{"compound": "Ni solute at the Σ3 (112)[1-10] STGB in fcc Rh", "system": "solute coverage of one atom per 0.71 nm²", "method": "r²SCAN", "remark": "not checked against measurements", "segregation energy to the free surface, referenced to a substitutional solute in bulk Rh, without solute migration to another surface site after cleavage (negative favours segregation) [eV]": -0.21}
{"compound": "Ru at the Rh/TaN coincidence phase boundary, (111) plane of Rh against the N-terminated (0001) plane of WC-type TaN", "system": "one solute per 1.00 nm² of interface, lattice-matched at 16:13 surface cells with a 13.9° twist, mismatch strain of 1.5% and 1.5% taken up by TaN", "method": "r²SCAN", "remark": "not checked against measurements; an idealized interface, with no sites tried inside the TaN; the host has moments that may be an artifact; the fracture surfaces are metastable", "E_seg^FS, solute from a bulk substitutional site in Rh to the Rh fracture surface (negative = binding) [eV]": -0.10}
{"compound": "interfacial Mn at coincident Rh(111)/w-AlN(000-1) (N-terminated)", "system": "one solute per 0.75 nm² of interface, lattice-matched at 4:3 surface cells with a 30° twist, mismatch strain of -0.1% and -0.1% taken up by AlN", "method": "r²SCAN", "remark": "not checked against measurements; an idealized interface, with no sites tried inside the AlN; includes a transfer of charge that parted faces wouldn't have", "free-surface segregation energy of a solute from a substitutional site in bulk Rh to the AlN fracture surface (negative if bound) [eV]": -1.70}
{"compound": "Al impurity at the coincidence interface of (111)-oriented Rh and (0001)-oriented Ti", "system": "one solute per 1.00 nm² of interface, lattice-matched at 16:13 surface cells with a 13.9° twist, mismatch strain of 1.6% and 1.6% taken up by Ti", "method": "r²SCAN", "remark": "not checked against measurements; an idealized interface, with no sites tried inside the Ti; the conductor would break within itself first", "energy change on moving the solute from a substitutional site in bulk rhodium to the titanium fracture surface (negative if bound) [eV]": 2.07}
{"compound": "Sn at the Rh(111)/3C-SiC(111) coincidence interface with Si-terminated SiC", "system": "one solute per 0.75 nm² of interface, lattice-matched at 4:3 surface cells with a 30° twist, mismatch strain of 0.7% and 0.7% taken up by SiC", "method": "r²SCAN", "remark": "not checked against measurements; an idealized interface, with no sites tried inside the SiC; the conductor would break within itself first; includes a transfer of charge that parted faces wouldn't have", "free-surface segregation energy of a solute from a substitutional site in bulk Rh to the SiC fracture surface (negative if bound) [eV]": -0.66}